Simulation summary

When the point defect Ge_Al in β-nickel monoaluminide (substituted fraction x = 1/16) is calculated with PBE, the mean density of states in a window of roughly ±0.4 eV centred on EF is 0.420 states/eV per atom. When WVS₃Se [P3m1] is calculated with PBE+D3(BJ), the mean density of states in a window of roughly ±0.4 eV centred on EF is 0.274 states/eV per atom, the spin polarization ratio near the Fermi energy is -15.26 % and the maximum site-projected spin moment is 0.654 Bohr magnetons. When the point defect S_W× (site 1 of 2) in W₂MoVS₈ (tungsten molybdenum vanadium sulfide) [Pmm2] (24 atoms/cell) is calculated with LDA, the mean density of states in a window of roughly ±0.4 eV centred on EF is 0.388 states/eV per atom. We ran LDA on Sb substituting for Ge (next to 4 Ge) in Ge3C [P-3m1] (1 in 24) and found that its mean density of states in a window of roughly ±0.4 eV centred on EF is 0.193 states/eV per atom. We ran PBEsol on TaMo [Pm-3m] (remark: doubtful) and found that its mean density of states in a window of roughly ±0.4 eV centred on EF is 0.660 states/eV per atom. We ran PW91 on Au substituting for Ag in Ag [Fm-3m] (12.5% Au) (remark: doubtful: the k-mesh, or the interpolation on it, may be too coarse) and found that its mean density of states in a window of roughly ±0.4 eV centred on EF is 0.296 states/eV per atom. We ran LDA on the point defect Sb_Mo (site 2 of 2) in NbWMo₂S₈ (niobium tungsten molybdenum sulfide) [P3m1] (substituted fraction x = 1/6) and found that its mean density of states in a window of roughly ±0.4 eV centred on EF is 0.271 states/eV per atom. When B11 TiCu is calculated with LDA, the mean density of states in a window of roughly ±0.4 eV centred on EF is 0.637 states/eV per atom. We ran r2SCAN on Fe substituting for Cr in TiCrN2 [P4/mmm] (1 in 8) and found that its mean density of states in a window of roughly ±0.4 eV centred on EF is 0.293 states/eV per atom, its spin polarization ratio near the Fermi energy is -29.52 %, its total magnetization of the cell is 21.26 Bohr magnetons and its maximum site-projected spin moment is 3.285 Bohr magnetons. When Hf substituting for Ti (next to 6 Ta and 8 W) in TiTaW2 [P-3m1] (11.1% Hf) is calculated with r2SCAN, the mean density of states in a window of roughly ±0.4 eV centred on EF is 0.954 states/eV per atom. When the point defect V_Ni× (next to 2 In, 6 Ni and 3 Sb) in Ni₄InSb (nickel indium antimonide) [P6̄m2] (36 atoms/cell) is calculated with r2SCAN, the mean density of states in a window of roughly ±0.4 eV centred on EF is 0.636 states/eV per atom. We ran PBEsol on Hf3TiC4 [Pm-3m] and found that its mean density of states in a window of roughly ±0.4 eV centred on EF is 0.149 states/eV per atom. We ran PBE on TaGe2 [P6222] and found that its mean density of states in a window of roughly ±0.4 eV centred on EF is 0.325 states/eV per atom. When Si3C2Ge [I-4m2] is calculated with r2SCAN, the mean density of states in a window of roughly ±0.4 eV centred on EF is 0.183 states/eV per atom. When the point defect V_W× in Zr-W compound ZrW₂ [I4₁/amd] (24-atom simulation cell, -2.4% equibiaxial strain parallel to (001)) is calculated with PBE, the mean density of states in a window of roughly ±0.4 eV centred on EF is 0.741 states/eV per atom. We ran PBE on the point defect Pd_Na× in NaPd₃O₄ (sodium palladium oxide) [Pm3̄n] (32 atoms/cell) (remark: doubtful) and found that its mean density of states in a window of roughly ±0.4 eV centred on EF is 0.548 states/eV per atom. We ran optB88-vdW on the point defect Bᵢ× in ZrNb₃C₄ (zirconium niobium carbide) [R3̄m] (32 atoms/cell) and found that its mean density of states in a window of roughly ±0.4 eV centred on EF is 0.327 states/eV per atom. When Cu2As [P4/nmm] is calculated with LDA, the mean density of states in a window of roughly ±0.4 eV centred on EF is 0.322 states/eV per atom. We ran LDA on the point defect Br_Se (next to 2 Hf and 1 Ta) in HfTaSe₂Te₂ [Pm] (substituted fraction x = 1/8) and found that its mean density of states in a window of roughly ±0.4 eV centred on EF is 0.421 states/eV per atom. When the point defect Sb_Se in WVSe₂Te₂ [P6̄m2] (substituted fraction x = 1/8) is calculated with r²SCAN+rVV10, the mean density of states in a window of roughly ±0.4 eV centred on EF is 0.275 states/eV per atom, the spin polarization ratio near the Fermi energy is -10.02 %, the total magnetization of the cell is 3.894 Bohr magnetons and the maximum site-projected spin moment is 1.114 Bohr magnetons. We ran WC on delta-hafnium mononitride and found that its mean density of states in a window of roughly ±0.4 eV centred on EF is 0.307 states/eV per atom. We ran PBEsol on the point defect Sc_Nb× in ScNbB₂ (scandium niobium boride) [Pmc2₁] (32 atoms/cell) and found that its mean density of states in a window of roughly ±0.4 eV centred on EF is 0.542 states/eV per atom. We ran PBE on the point defect V_Si× (next to 2 Si, 3 Ti and 4 Zr) in ordered Zr₀.₅Ti₀.₅Si [Pmn2₁] (32 atoms/cell) and found that its mean density of states in a window of roughly ±0.4 eV centred on EF is 0.504 states/eV per atom. When MoVS₄ (molybdenum vanadium sulfide) [P6̄m2] is calculated with SCAN, the mean density of states in a window of roughly ±0.4 eV centred on EF is 0.155 states/eV per atom, the spin polarization ratio near the Fermi energy is -37.40 % and the maximum site-projected spin moment is 0.968 Bohr magnetons.